Calculated properties

At the DFT-PBE level, Ge5Si (space group P3m1) (remark: doubtful: the gap is so narrow that the bands may be crossed or inverted) shows a calculated E_g^dir of 0.067 eV.

At the EAM (force field) level, Co5Fe4Ni (space group P4/mmm) (-1.5% uniaxial strain parallel to [100]) shows an energy difference ΔE with respect to the unstrained lattice of 0.392 meV atom⁻¹ and a σ_uniaxial (tensile > 0) of -0.774 GPa.